Simulation summary

compound, space group, system, method, remark, result, measured
Mo₆Nb₅Ta, "Immm, #71", (100) in-plane biaxial strain of +3%, SevenNet-0 (machine-learned potential), -, E(ε) − E(0) 16.49 meV/atom; half-trace of the in-plane stress tensor (compression negative) 5.239 GPa, -
TiSeS₄, "P2/m, #10", -, DD-RSH-CAM, -, calculated smallest valence-to-conduction band gap at the same k-point 1.039 eV, -
InAlP2, P3m1, on the lattice of InAlAs2, GGA-PBEsol, -, electron effective mass m* 0.09 m_e, -
Ti₂WZr₂C₅, "R3m, #160", [0001] axis strained uniaxially by -1%, r²SCAN, -, N(E) within ~0.2 eV of E_F 0.230 states/eV per atom; E(ε) − E(0) 1.627 meV/atom; longitudinal stress in uniaxial tension (+) or compression (−) -4.449 GPa, -
GaAl₃Fe₂, "Fd3̄m, #227", -, SevenNet-l3i5 (machine-learned potential), -, lowest ω_opt(Γ) (< 0 if imaginary) 96.00 cm-1, -
BaSc2HfO6, P4/mmm, on the lattice of BaAl2HfO6, mBJ, -, calculated smallest valence-to-conduction band gap at the same k-point 2.757 eV, -
SiC, "I4̄, #82", -, LMBJ, -, electron effective mass m* 0.33 m_e, "SiC (α, P63mc): electron mass 0.6 m_e (averaged effective mass)"
C6H6N4O2, P-1, -2% biaxial strain in the (100) plane, HSE06+D3(BJ), doubtful, electron effective mass m* 3.02 m_e, -
Zr₂S₃, "C2/m, #12", "-2.25% strain along [100], no Poisson relaxation", GGA-PBEsol, -, calculated E_g 0.00 eV, -
CuPtBa₂, "Amm2, #38", -, SCAN, -, N(E) within ~0.2 eV of E_F 0.611 states/eV per atom; ⟨v_F⟩ 4.353 10⁵ m/s, -
Hg₃SeTe₂, "I4̄m2, #119", -, LDA, -, volume 31.7 Å3/atom, -
Al₄CuNiMo₂, "Amm2, #38", -, GGA-PBEsol, -, calculated E_g 0.00 eV, -
In₂Au₂Sb, "P3̄m1, #164", -, MS2, "doubtful: the k-mesh, or the interpolation on it, may be too coarse", N(E) within ~0.2 eV of E_F 0.376 states/eV per atom, -
Al₂In₄Sb₃As₃, "P4̄m2, #115", (001) in-plane biaxial strain of -1.2%, GGA-PBEsol, -, E(ε) − E(0) 1.976 meV/atom; half-trace of the in-plane stress tensor (compression negative) -0.904 GPa, -
FePt4Zn, P4/mmm, -, SOGGA11, -, volume 14.6 Å3/atom, -
Ga2Al2NP3, Cm, +2% biaxial strain in the (100) plane, r²SCAN, -, hole effective mass m_h* harmonically averaged over directions 0.283 m_e; E(ε) − E(0) 10.28 meV/atom; half-trace of the in-plane stress tensor (compression negative) 4.547 GPa, -
GaTi₂, "Cmcm, #63", -, LDA, "doubtful: the average over energy may be far from the value at the Fermi level itself, and can even change the other way", N(E) within ~0.2 eV of E_F 1.045 states/eV per atom, -
C₅H₄Br₂OS₂, "C2/c, #15", at 3 gigapascals, vdW-DF-cx, -, calculated E_g 2.17 eV, -
Ni₂Rh₇, "P3̄1m, #162", -, r²SCAN, -, single-crystal elastic constant C13 131.0 GPa; single-crystal elastic constant C33 453.4 GPa; single-crystal elastic constant C44 111.2 GPa; highest spin magnetic moment among all atomic sites 0.934 μ_B; polycrystalline Poisson's ratio ν (Hill average) 0.272; polycrystalline longitudinal elastic wave velocity v_l 6.051 km/s, -
Fe, "Fm3̄m, #225", [111] axis strained uniaxially by +1.5%, GGA-PBEsol, -, N(E) within ~0.2 eV of E_F 1.656 states/eV per atom; ⟨v_F⟩ 3.724 10⁵ m/s; spin polarization near E_F -8.59 %; longitudinal stress in uniaxial tension (+) or compression (−) 8.650 GPa, -
Mn₃MgSe₂Te₂, "P3m1, #156", keeping the MgZn₃Se₂Te₂ lattice, HSE, -, highest spin magnetic moment among all atomic sites 4.534 μ_B, -
NiMnAg₄Ge₂S₈, "Amm2, #38", -, PET-OMat-S (machine-learned potential), -, bulk modulus B_0 57 GPa, -
IrFe₃, "P6₃/mmc, #194", -, GGA-PBEsol, -, volume 10.9 Å3/atom, -
AuNaS, "P6₃/mmc, #194", -, GGA-PBEsol, -, volume 20.6 Å3/atom, -
FePu₂, "P6̄2m, #189", -, rVV10, doubtful, calculated E_g 0.00 eV, -
Na₆H₄ClF, "C2/m, #12", -, HSE, -, electron effective mass m* 0.50 m_e, -
NaAg2AlF6, Fm-3m, at 6 GPa, r²SCAN, -, volume 11.5 Å3/atom, -
Hf2Nb2B3, C2/m, -, r²SCAN, -, N(E) within ~0.2 eV of E_F 0.410 states/eV per atom, -
Ga₂AlN₃, "Cmc2₁, #36", -, GGA-PBEsol, -, "lowest ω_opt(Γ) (< 0 if imaginary) 151.6 cm-1; orientationally averaged electronic relative permittivity ε_r,∞ 5.328; directionally averaged long-wavelength refractive index 2.308", -
Pt₇Zr₄Ge₆, "Im3̄m, #229", at 2.5 gigapascals, PET-OMAD-S (machine-learned potential), -, volume 16.3 Å3/atom, -
GaAlNa₄F₁₀, "C2/m, #12", -, r²SCAN, -, volume 12.4 Å3/atom, -
HgZnRb₂F₆, "Fm3̄m, #225", -, WC, -, calculated E_g 1.59 eV, -